Calculations on TaNb2Sb (space group P42/mmc) with DFT (r2SCAN) yield a nearest neighbours (Nb–Nb) of 2.63 Å, a nearest neighbours (Ta–Ta) of 2.65 Å and a nearest neighbours (Nb–Sb) of 2.95 Å.

With r²SCAN+rVV10 shifted to the HSE06 gap, we obtain for C6H7N3O2 (space group P21/c) a refractive index at long wavelengths of 2.00, an electronic permittivity of 4.00, a refractive index at 589 nm of 2.22, a birefringence at long wavelengths of 0.488, a birefringence at 589 nm of 0.775 and a Abbe number of 4.0.

Calculations on Cr2CoRh9 (space group P4/mmm) with DFT (r2SCAN) yield a site moments (Cr) of 2.78 μB and a site moments (Co) of -2.19 μB.

Calculations on Ca2Pd (space group I4/mcm) with DFT (r2SCAN) yield an energy of formation of -0.51 eV/atom.

With DFT (r2SCAN), we obtain for HfCu8In3 (space group R3m) a mean interband ε2 from 800 to 2500 nm of 64.

Calculations on PdPt4Ag4 (space group I4/mmm) with DFT (r2SCAN) (remark: metallic, and in good metals electrons carry most of the heat) yield a bulk over shear modulus of 3.30, a longitudinal sound speed of 3.94 km/s, a transverse sound speed of 1.83 km/s, a mean sound speed of 2.06 km/s, a Debye temperature of 243 K and a minimum lattice thermal conductivity of 0.67 W/(m K).

Calculations on Fe2Co5 (space group P-1) with DFT (r2SCAN) yield an elastic constant (C11) of 401 GPa, an elastic constant (C12) of 99.8 GPa, an elastic constant (C13) of 104 GPa, an elastic constant (C22) of 371 GPa, an elastic constant (C23) of 130 GPa and an elastic constant (C33) of 368 GPa.

With DFT (r2SCAN), we obtain for Ta3VMn4 (space group P4/mmm) an energy of formation of -0.10 eV/atom.